Calculated properties

compound, space group, system, method, remark, result
Hf4NbN4, I4/m, "(001) surface, 4.5 Å film", HSEsol, -, density of states N(E) averaged over approximately EF ± 0.2 eV 0.464 states/eV per atom
Pt8In, #139, "(001)-oriented surface, 3.9 Å thick", GGA-PBEsol, -, density of states N(E) averaged over approximately EF ± 0.2 eV 1.258 states/eV per atom
Cu7Zn2Ga2, #44, "(010)-oriented surface, 10.8 Å thick", DFT-LDA, -, density of states N(E) averaged over approximately EF ± 0.2 eV 0.288 states/eV per atom
RuIr5Ga4, P4/mmm, "(110) surface, 8.0 Å film", r²SCAN, -, density of states N(E) averaged over approximately EF ± 0.2 eV 0.575 states/eV per atom
Hf2Sb, #139, "(001)-oriented surface, 4.7 Å thick", HLE17, -, density of states N(E) averaged over approximately EF ± 0.2 eV 1.225 states/eV per atom
Ir3ZnGa2, #123, -, TM, -, density of states N(E) averaged over approximately EF ± 0.2 eV 0.183 states/eV per atom
AuAl, #62, "(010)-oriented surface, 7.0 Å thick", LDA+SOC, doubtful, density of states N(E) averaged over approximately EF ± 0.2 eV 0.307 states/eV per atom
CaLa2Zn, #71, -, vdW-DF-cx, -, density of states N(E) averaged over approximately EF ± 0.2 eV 1.014 states/eV per atom; mean Fermi velocity ⟨vF⟩ 3.094 10⁵ m/s
MgTi5N6, C2/m, "(010) surface, 13.4 Å film", HSE, -, density of states N(E) averaged over approximately EF ± 0.2 eV 0.271 states/eV per atom
Cd2OSe, Cmc21, -, BEEF-vdW, -, density of states N(E) averaged over approximately EF ± 0.2 eV 0.067 states/eV per atom
Ti2WRu, #123, "(110)-oriented surface, 8.7 Å thick", HSE, -, density of states N(E) averaged over approximately EF ± 0.2 eV 0.892 states/eV per atom
Ti2NiAl, #139, "(100)-oriented surface, 6.2 Å thick", optPBE-vdW, -, density of states N(E) averaged over approximately EF ± 0.2 eV 1.277 states/eV per atom
rhombohedral V2O3, -, "(10-11)-oriented surface, 7.9 Å thick", r²SCAN+D3(BJ), -, density of states N(E) averaged over approximately EF ± 0.2 eV 0.310 states/eV per atom; spin polarization around the Fermi energy 100 %; maximum local spin moment 1.792 μ_B
La2PtAs2, #194, "(10-10)-oriented surface, 7.5 Å thick", r²SCAN+D3(BJ)-ATM+SOC, -, density of states N(E) averaged over approximately EF ± 0.2 eV 0.341 states/eV per atom
Mg3Y3PtSi2, P-62m, -, r²SCAN, -, density of states N(E) averaged over approximately EF ± 0.2 eV 0.337 states/eV per atom
Au2InSn, #59, "(100)-oriented surface, 6.4 Å thick", GGA-PBEsol, doubtful, density of states N(E) averaged over approximately EF ± 0.2 eV 0.509 states/eV per atom
La6AlSb2, -, "thin film exposing the (10-10) face, roughly 7 angstroms thick, using the ordered phase's crystallographic axes, outermost lanthanum atoms replaced by yttrium", HSE, -, density of states N(E) averaged over approximately EF ± 0.2 eV 1.391 states/eV per atom
super-Cmcm InSb, -, "(110)-oriented surface, 4.3 Å thick", GGA-PBEsol, "doubtful: the cells may differ in a second way, such as a distortion that only some of them made, so their differences needn't come from the stated change", density of states N(E) averaged over approximately EF ± 0.2 eV 0.544 states/eV per atom
Ca6AgGa5, #65, "(010)-oriented surface, 15.3 Å thick", BEEF-vdW, "doubtful: the cells may differ in a second way, such as a distortion that only some of them made, so their differences needn't come from the stated change", density of states N(E) averaged over approximately EF ± 0.2 eV 0.517 states/eV per atom
Fe2NiTe2, Ibam, "sheet, 2 layers", rVV10, -, density of states N(E) averaged over approximately EF ± 0.2 eV 0.878 states/eV per atom; spin polarization around the Fermi energy -38.34 %; maximum local spin moment 2.388 μ_B
RuCo4Si5, P4/mmm, "(110) surface, 8.0 Å film", GGA-PBEsol, -, density of states N(E) averaged over approximately EF ± 0.2 eV 0.637 states/eV per atom
BaCu2Al, -, "(11-20) film, about 13 Å thick (on the ordered crystal's own axes), with Ca for the outermost Ba", GGA-PBEsol, doubtful, density of states N(E) averaged over approximately EF ± 0.2 eV 0.728 states/eV per atom
CaLaInGa, #216, "(110)-oriented surface, 5.3 Å thick", GGA-PBEsol, -, density of states N(E) averaged over approximately EF ± 0.2 eV 1.000 states/eV per atom
Hf6ZnSn2, #189, "(10-10)-oriented surface, 6.6 Å thick", GGA-PBEsol, -, density of states N(E) averaged over approximately EF ± 0.2 eV 1.527 states/eV per atom
Ca2Ag6Zn, #164, "(10-10)-oriented surface, 10.1 Å thick", r²SCAN, doubtful, density of states N(E) averaged over approximately EF ± 0.2 eV 0.392 states/eV per atom
V4AlC2P, #187, "(11-20)-oriented surface, 5.9 Å thick", r²SCAN, -, density of states N(E) averaged over approximately EF ± 0.2 eV 0.815 states/eV per atom
Pd4AgSn, #12, "(100)-oriented surface, 16.8 Å thick", HSE, -, density of states N(E) averaged over approximately EF ± 0.2 eV 0.324 states/eV per atom
La2Pd6In, #164, "(10-11)-oriented surface, 7.7 Å thick", HSE, -, density of states N(E) averaged over approximately EF ± 0.2 eV 0.320 states/eV per atom
Ti4NbCo5, P4/mmm, "(110) surface, 8.2 Å film", GGA-PBEsol, -, density of states N(E) averaged over approximately EF ± 0.2 eV 0.791 states/eV per atom; spin polarization around the Fermi energy 2.78 %
ScRhAu2, #139, "(100)-oriented surface, 9.7 Å thick", DFT-LDA, -, density of states N(E) averaged over approximately EF ± 0.2 eV 0.562 states/eV per atom
SrLa2Cu6, P6/mmm, "(10-10) surface, 6.4 Å film", GGA-PBEsol, -, density of states N(E) averaged over approximately EF ± 0.2 eV 0.886 states/eV per atom
Ca2AgCu2, C2/c, "(010) surface, 8.4 Å film", HSEsol, -, density of states N(E) averaged over approximately EF ± 0.2 eV 0.438 states/eV per atom